DFT results

## Ru(0001) + (2×2)-O_hcp at θ = 1/4, MoCl5 adsorbed on a full inhibitor layer of (dimethylamino)trimethylsilane (bound by SiMe3(NMe2) → SiC3H9* + C2H6N*; 1.1 per nm²), 1.76 nm² cell
transition-state theory on rev-vdW-DF2//r²SCAN+rVV10 results
remark: not checked against measurements; the inhibitors move aside, over an unknown barrier; with estimated vibrations
Ea(molecular desorption, 400 °C) in the Arrhenius rate law: 3.44 eV
log10 of the rate constant for non-dissociative desorption in s⁻¹ at 250 °C: -14.4
log10 of the rate constant for non-dissociative desorption in s⁻¹ at 400 °C: -7.0
log10 of the rate constant for non-dissociative desorption in s⁻¹ at 550 °C: -2.3

## a-SiO2 with an OH site density of 4.1 sites/nm², reaction O-[C3H9Si]* + Ru(EtCp)(NC4H4) → O-Ru(NC4H4)* + [C3H9Si]EtCp (Ru(EtCp)(NC4H4) = (ethylcyclopentadienyl)(pyrrolyl)ruthenium) at a full inhibitor layer of (dimethylamino)trimethylsilane (bound by SiMe3(NMe2) + H* → SiC3H9* + C2H7N; 2.8 per nm²), 1.45 nm² cell, gas at 10 Pa
transition-state theory on ωB97M-V//r²SCAN+rVV10 results
remark: not checked against measurements; from a constrained structure, not a true saddle; one patch of a glass that a learned potential made; the slab has a lower form; with estimated vibrations
log10 k_fwd (k_fwd in s⁻¹, adsorbed reactant) at 250 °C: -33.1

## bare Cu(111) slab, triisobutylaluminium adsorbed, 1.48 nm² cell
transition-state theory on rev-vdW-DF2//r²SCAN+rVV10 results
remark: this method missed its lab check on desorption
Ea(molecular desorption, 250 °C) in the Arrhenius rate law: 1.38 eV
log10 of the rate constant for non-dissociative desorption in s⁻¹ at 150 °C: 2.1
log10 of the rate constant for non-dissociative desorption in s⁻¹ at 250 °C: 5.3
log10 of the rate constant for non-dissociative desorption in s⁻¹ at 350 °C: 7.4
log10 of the rate constant for non-dissociative desorption in s⁻¹ at 450 °C: 8.9

## amorphous HfO2 with a surface F density of 6.7 nm⁻², bis(cyclopentadienyl)ruthenium adsorbed, 1.19 nm² cell
transition-state theory on ωB97M-V//r²SCAN+rVV10 results
remark: not checked against measurements; one patch of a glass that a learned potential made; the slab has a lower form
Ea(molecular desorption, 250 °C) in the Arrhenius rate law: 1.09 eV
log10 of the rate constant for non-dissociative desorption in s⁻¹ at 150 °C: 3.8
log10 of the rate constant for non-dissociative desorption in s⁻¹ at 250 °C: 6.3
log10 of the rate constant for non-dissociative desorption in s⁻¹ at 350 °C: 8.0
log10 of the rate constant for non-dissociative desorption in s⁻¹ at 450 °C: 9.1

## TiN(100) (clean surface), reaction Co(CO)3(NO) → O* + C3CoNO3* at a full inhibitor layer of butanethiol (bound by BuSH → C4H9S* + ½ H2; 5.6 per nm²), 1.78 nm² cell, gas at 10 Pa
transition-state theory on rev-vdW-DF2//r²SCAN+rVV10 results
remark: not checked against measurements; a higher saddle may lie on the way; an unconfirmed saddle; its electronic state is in doubt; the inhibitors move aside, over an unknown barrier; the reference layer relaxed to a lower form; with estimated vibrations
log10 of the net rate per site in s⁻¹ at 250 °C, for this reaction in the absence of competing ones: -28.3
log10 of the net rate per site in s⁻¹ at 350 °C, for this reaction in the absence of competing ones: -25.8

## bare W(110) slab, reaction HfCl4 → HfCl3* + Cl* at a full inhibitor layer of imidazole (bound by imidazole → C3H3N2* + ½ H2; 6.1 per nm²), less one molecule per cell,, 1.48 nm² cell, gas at 10 Pa
transition-state theory on rev-vdW-DF2//r²SCAN+rVV10 results
remark: not checked against measurements; an unconfirmed saddle; the inhibitors move aside, over an unknown barrier; with estimated vibrations
Arrhenius activation energy of the surface reaction starting from the adsorbed state at 250 °C: 0.23 eV
log10 k_fwd (k_fwd in s⁻¹, adsorbed reactant) at 250 °C: 10.9
log kb (base 10, backward reaction, s⁻¹) at 250 °C: 9.8
log10(forward TOF / s⁻¹) at 250 °C, without the back reaction: 4.1

## bare cubic TaN(100), distorted, tetrakis(dimethylamido)hafnium adsorbed on a full inhibitor layer of 3-hexyne (bound by hexyne → C6H9* + ½ H2; 3.2 per nm²), 1.54 nm² cell
optB88-vdW//r²SCAN+rVV10 results
remark: not checked against measurements; its electronic state is in doubt; the ideal slab's distortion is peculiar to this cell
molecular adsorption energy, E(surface + molecule) − E(surface) − E(molecule): -1.01 eV

## a-Si3N4 with an areal density of 4.3 per nm² for NH2 and 4.3 per nm² for NH, reaction Ru(tmm)(CO)3 → Ru(tmm)(CO)2* + CO (Ru(tmm)(CO)3 = tricarbonyl(trimethylenemethane)ruthenium) at a full inhibitor layer of 1,2-ethanedithiol (bound by ethanedithiol + NH2* → C2H5S2* + NH3; 3.4 per nm²), less one molecule per cell,, 1.16 nm² cell
ωB97M-V//r²SCAN+rVV10 results
remark: not checked against measurements; its edge-sharing tetrahedra may be unusually reactive; one patch of a glass that a learned potential made; the reference layer relaxed to a lower form; the slab has a lower form
reaction energy before product desorption, relative to the separated reactants: 0.22 eV
ΔE, separated reactants → separated products: 0.43 eV

## wurtzite CoO(0001) with 5.7 bridging OH per nm² (a model of cobalt's native oxide), reaction Ru(tmm)(CO)3 → C7H5O3Ru* + H* (by C-H scission, and then H2O leaves to the gas; Ru(tmm)(CO)3 = tricarbonyl(trimethylenemethane)ruthenium) at a full inhibitor layer of butanethiol (bound by BuSH + OH* → C4H9S* + H2O; 5.7 per nm²), less one molecule per cell,, 1.40 nm² cell
optB88-vdW//r²SCAN+rVV10 results
remark: not checked against measurements; this method nearly closes the oxide's gap
reaction energy before product desorption, relative to the separated reactants: 1.79 eV
ΔE, separated reactants → separated products: 2.02 eV